Computed values

crystal & symmetry & case & method & remark & result \\
\hline
Hf$_2$GeSiO$_8$ & I-4m2 & - & DFT-PBEsol & doubtful & mean distance from the Ge site to its 4 nearest neighbours 1.740 Å \\
AlB$_4$N$_4$P & Cm & at 2.5 GPa & HSE06@PBE & - & theoretical smallest direct gap 2.183 eV \\